crystal	case	theory	remark	result
single gas-phase pair of neutral Na and Pt atoms	different orbitals for different spins, lowest state found	scalar-relativistic r2SCAN	-	twice the total spin projection (2S_z) at 0.25 Å 1; twice the total spin projection (2S_z) at 0.3 Å 1; twice the total spin projection (2S_z) at 0.35 Å 1; twice the total spin projection (2S_z) at 0.4 Å 1; twice the total spin projection (2S_z) at 0.45 Å 1; twice the total spin projection (2S_z) at 0.5 Å 1
silanol-terminated SiO<sub>2</sub> (α-cristobalite, (101) face) with 4.9 single ≡Si–OH sites per nm²	Hf atom (in C8H19HfN2; bonded to 2 N and C, and to 2 O of the surface) of the adsorbed product of the step O-Hf(NEt2)3* → O-Hf(NEt2)(NEtCHMe)* + HNEt2 (earlier: Hf(NEt2)4 binds at O-H and loses NEt2 as HNEt2), 0.61 nm⁻² coverage	r2SCAN+rVV10	the product may have lower forms	min. Hf-N bond distance 1.94 Å; longest Hf–N bond 2.12 Å; d(Hf–C) 2.19 Å; closest Hf–O contact distance to the surface 2.00 Å; longest Hf–O bond length to the surface 2.27 Å; vertical position with respect to the top non-H surface atom prior to adsorption 1.1 Å
Ga-Zn-O in the amorphous phase (Ga:Zn at. ratio 1:5)	O atom (bonded to 4 Zn; 2.80 Å from the defect) at interstitial H (charge -1; as H on metal; nearest metals Zn at 1.6 Å, Zn at 1.8 Å, Zn at 1.9 Å, Zn at 3.3 Å and Zn at 3.4 Å)	LAK on r2SCAN geometries	such values missed their lab check; a learned potential made the glass; usually not the lowest form at this charge	nuclear quadrupole coupling constant C_Q of ¹⁷O 3.76 MHz
amorphous TiO2 with 4.1 OH per nm²	reaction O-H* + Ti(NMe2)4 → O-Ti(NMe2)3* + HNMe2 (Ti(NMe2)4 = tetrakis(dimethylamido)titanium) at a full inhibitor layer of aniline (bound by aniline + OH* → C6H6N* + H2O; 2.7 per nm²), less one molecule per cell,, 1.46 nm² cell, gas at 10 Pa	transition-state theory on optB88-vdW//r2SCAN+rVV10	not checked against measurements; one patch of a glass that a learned potential made; with estimated vibrations	Arrhenius activation energy for reaction from the adsorbed state (250 °C) 0.75 eV; decadic logarithm of the rate coefficient in s⁻¹ for reaction out of the adsorbed state at 250 °C 5.9; log10(k_−1/s⁻¹) for the reverse step at 250 °C -1.2; log10 of the reaction probability at 250 °C -0.1